Simulation summary

α-cristobalite SiO₂(101) with a single-silanol density of 4.9 nm⁻², reaction O-Ta(NMe2)4* + NH2 → O-Ta(NMe2)3(NMeCH2)* + NH3 (hydrogen abstraction by a radical; following O-H* + Ta(NMe2)5 → O-Ta(NMe2)4* + HNMe2; the grafted Ta is bonded to one O of the surface), 1.63 nm² cell | r2SCAN+rVV10 (remark: charges from the smooth valence density) | Bader charge of the reacting C atom at the transition state 0.46 e | Bader charge of the reacting H atom at the transition state 0.14 e | Bader charge of the reacting N atom at the transition state -0.96 e
rearranged form of bare monoclinic ZrO2(001), after replacing 8.4 O per nm² by S, reaction O(surface) + H2S(g) → S(surface) + H2O(g), 1.07 nm² cell | r2SCAN+rVV10 (remark: not checked against measurements; a rebuilt layer, which a real surface needn't reach) | mean reaction energy (from zero up to this coverage) 0.18 eV | mean reaction energy (from 5.6 per nm² up to this coverage) 0.72 eV
amorphous In-Ga-Zn oxide (In:Ga:Zn = 2:1:3), Zn atom (bonded to 4 O; 2.37 Å from the defect) at interstitial H (charge -1; as a hydroxyl; nearest metals Zn at 2.3 Å, Zn at 2.4 Å, Zn at 2.5 Å, Zn at 2.6 Å and In at 2.8 Å) | r²SCAN (remark: not checked against measurements; a learned potential made the glass; metals trap two of the electrons, and in HSE06 such forms are almost never as stable as charge +1; includes a lasting rearrangement of the glass; without the cell's charged background, about 0.2 eV higher per unit of positive charge; with the core hole its sign may differ) | initial-state Zn 1s binding-energy shift (relative to its element's mean in the defect-free film) -0.11 eV | initial-state Zn 1s binding-energy shift (relative to the same atom without the defect) 0.01 eV
wurtzite GaN (space group P63mc), Fe on Ga's site next to interstitial N, charge 0, Cs symmetry, local vibrational mode: the highest of 4, mainly a stretch of N-N | r²SCAN | isotope shift of the harmonic wavenumber (¹⁵N in place of ¹⁴N at the defect's N) -24.1 cm-1 | isotope shift of the harmonic wavenumber (¹⁵N in place of ¹⁴N at an N 1.32 Å from the defect's N) -18.0 cm-1
amorphous multicomponent oxide with In, Ga and Zn cations in a mole ratio of 1:1:2, O atom (bonded to 2 Ga and 1 Zn; 3.02 Å from the defect) at interstitial H (charge -1; as a hydroxyl; nearest metals Zn at 2.5 Å, Ga at 2.5 Å, Zn at 2.6 Å, Ga at 2.7 Å and Zn at 2.8 Å) | r²SCAN (remark: not checked against measurements; a learned potential made the glass; metals trap two of the electrons, and in HSE06 such forms are almost never as stable as charge +1; includes a lasting rearrangement of the glass; without the cell's charged background, about 0.2 eV higher per unit of positive charge; with the core hole its sign may differ) | initial-state O 1s binding-energy shift (relative to its element's mean in the defect-free film) 0.15 eV | initial-state O 1s binding-energy shift (relative to the same atom without the defect) 0.02 eV
reaction Al(C2H5)(Cp)* → Al(C2H5)* + (Cp)* on Al/Cu-terminated η2-CuAl(001) (axes b < c < a) | harmonic transition-state theory on RPBE//rev-vdW-DF2 | log10 of the forward rate constant in s⁻¹ (200 °C) 12.0 | log10 of the forward rate constant in s⁻¹ (300 °C) 12.0 | log10 of the forward rate constant in s⁻¹ (400 °C) 12.1 | log10 of the backward rate constant in s⁻¹ (300 °C, per site at unit coverages) 5.5
gaseous As(OEt)3, name: triethoxyarsine | G0W0@ωB97X-D3(BJ)//ωB97X-D3(BJ) (remark: not checked against measurements) | binding energy of occupied level 16 (counted from the highest, with levels of like energy grouped) 20.3 eV | binding energy of occupied level 17 (counted from the highest, with levels of like energy grouped) 20.9 eV | binding energy of occupied level 18 (counted from the highest, with levels of like energy grouped) 24.1 eV | binding energy of occupied level 19 (counted from the highest, with levels of like energy grouped) 30.4 eV | binding energy of occupied level 20 (counted from the highest, with levels of like energy grouped) 31.5 eV
cubic diamond (C), substitutional beryllium adjacent to the vacancy, in its lowest form at each charge | HSE | lowest principal value of the elastic dipole (positive if it expands the crystal) (charge 0) -16.7 eV | middle principal value of the elastic dipole (positive if it expands the crystal) (charge 0) 9.1 eV | highest principal value of the elastic dipole (positive if it expands the crystal) (charge 0) 9.1 eV